Computed values

SiTe₂ (P4₁2₁2) by PET-MAD-S 1.6+D3(BJ) (machine-learned potential) -> volume per atom 33 Å3/atom
CdZn₆Te₇ (R3m), neutral Te-site vacancy (V_Te) (site 4 of 7), 42-atom simulation cell, with respect to the elemental phases by DFT-HSE06 -> formation energy E_f 3.3 eV
SrAg₂Te₂ (I4/mmm), neutral Ag on the Sr site (Ag_Sr), 25-atom simulation cell, with respect to the elemental phases by DFT-r2SCAN -> formation energy E_f 4.6 eV
La₃RhO₇ (Cmcm) by MACE-MPA-0 (machine-learned potential) -> Debye characteristic temperature from elastic data 368.7 K
W₂Mo₃S₆Se₄ (Cm) by r2SCAN+D3(BJ) -> formation energy from the elements -0.9 eV per atom
MnHg₇S₈ (P4̄m2), distant dopant pair by TM -> total spin magnetic moment of the cell 9.926 Bohr magnetons, highest spin moment of any atom 4.243 Bohr magnetons
Pt₅Ag₆, (100) film, around 9 Å thick, {211} surface in the parent cubic setting by DFT-PBEsol -> DOS within ~0.2 eV of E_F 0.793 states/eV per atom
PtPd₅ (C2/m), (010) surface plane, 16.5-Å-thick slab by TM (remark: doubtful: it includes the strain energy of another functional's geometry) -> specific surface energy 2.2 J m-2
ordered RuAl₀.₅Ga₁.₅ (C2) by PET-OMat-S+D3(BJ) (machine-learned potential) -> speed of sound (shear waves, polycrystal) 3.155 km/s, Debye characteristic temperature from elastic data 435.8 K
CrTi₂Te₄ (C2/m), (110) surface plane, 10.8-Å-thick slab by DFT (LDA) -> magnetic moment 0.5 Bohr magnetons per atom
Hf₅N₄ (I4/m) by PET-OMAD-S (machine-learned potential) -> formation energy from the elements -1.8 eV per atom
Pd₈Zn₂As (Immm), neutral Zn on the Pd site (Zn_Pd) (next to 8 Pd and 4 Zn), 33-atom simulation cell, with respect to the elemental phases by optB88-vdW (remark: doubtful: it includes the strain energy of another functional's geometry) -> formation energy E_f -0.8 eV
Hf₄Zr₂TiN₇ (R3m) by WC (remark: doubtful: it includes the strain energy of another functional's geometry) -> formation energy from the elements -2.1 eV per atom
MgYPdAu (F-43m) by DFT-r2SCAN -> volume per atom 20 Å3/atom
BaSr₂LaRuZnO₈ (Amm2) by HLE16 -> magnetic moment 0.2 Bohr magnetons per atom
Ta7Mo (P2/m), neutral Ta-on-Mo antisite, 32-atom cell, Ta-rich by PET-MAD-S 1.6 (machine-learned potential) -> formation energy E_f -0.2 eV
PtCu₃ (Pm3̄m), Fe incorporated on the Cu sublattice (Fe_Cu), 1 of 24 replaced by DFT-r2SCAN -> substitution energy E_sub 0.0 eV
Pd₃In₂As (Cmc2₁) by DFT-HSE06 (remark: doubtful: it includes the strain energy of another functional's geometry) -> formation energy from the elements -0.6 eV per atom
BiSeBr, neutral Bi-on-Br antisite in a sheet, 36-atom cell by DFT-r2SCAN (remark: doubtful) -> E_vac − E_VBM 5.9 eV
Cd₂Zn₂S₃Se (R3m), Sb incorporated on the Cd sublattice (Sb_Cd) (site 1 of 2), 1 of 8 replaced by DFT-HSE06 (remark: doubtful: the run may have ended in a false, metastable or unconverged electronic or spin state) -> calculated largest E_g near the Fermi energy 1.564 eV, calculated energy gap between occupied and unoccupied states 0.000 eV
HfNi₇As₂ (I4/mmm), (100) surface plane, 7.4-Å-thick slab by DFT-HSE06 -> electron work function 4.5 eV
ordered CaGa₂.₅Al₁.₅ (P4̄m2), neutral Ca-site vacancy (V_Ca), 30-atom simulation cell, with respect to the elemental phases by PET-OMat-S (machine-learned potential) -> formation energy E_f 2.2 eV
Y₃Al (Pm3̄m) by r2SCAN+rVV10 (remark: doubtful: it includes the strain energy of another functional's geometry) -> formation energy from the elements -0.2 eV per atom
Cs₂Mo₃As₃ (P6̄m2), Ge incorporated on the As sublattice (Ge_As) (site 2 of 2), 1 of 12 replaced by DFT-r2SCAN -> a-axis length 10.85 angstrom, cell parameter along the c axis 4.455 angstrom, average distance from the dopant site to its 4 nearest neighbors 2.646 angstrom, ΔV/V (per-atom volumes) 0.242 %
Bi5SbSe2Te7 (Cm), sheet, 2 layers by rVV10 (remark: doubtful) -> E_vac − E_VBM 5.3 eV
Ta₄AlC₃ MAX phase, F incorporated on the C sublattice (F_C) (site 2 of 2), dopant: F, 16.7% by DFT (LDA) -> DOS within ~0.4 eV of E_F 0.413 states/eV per atom
Ra2CuPoO6 (Fm-3m), Sb substituting for Po, 1 in 4 by r2SCAN+SOC -> DOS within ~0.4 eV of E_F 0.351 states/eV per atom
AgAuAl2STe3 (P1) by HSE12 -> calculated band-gap energy 1.9 eV
ZrRh2Cu (Fm-3m), Co substituting for Cu, 1 in 8 by DFT-r2SCAN (remark: doubtful: the run may have ended in a false, metastable or unconverged electronic or spin state) -> DOS within ~0.4 eV of E_F 0.649 states/eV per atom, spin polarization ratio near the Fermi energy -12.94 %, total spin magnetic moment of the cell 3.865 Bohr magnetons, highest spin moment of any atom 2.371 Bohr magnetons
Al5P4Sb (I-4), (100) surface, 13.3 Å film by DFT-r2SCAN -> CBM depth below vacuum 4.3 eV
MnNiS₄, As incorporated on the S sublattice (As_S) (next to 1 Mn and 2 Ni) in a sheet, 1 of 24 replaced by HISS -> total spin magnetic moment of the cell 17 Bohr magnetons, highest spin moment of any atom 3.569 Bohr magnetons
Mn₇Fe (Fm3̄m), Co incorporated on the Mn sublattice (Co_Mn) (next to 12 Mn), 1 of 28 replaced by DFT-PBEsol (remark: doubtful) -> total spin magnetic moment of the cell 1.326 Bohr magnetons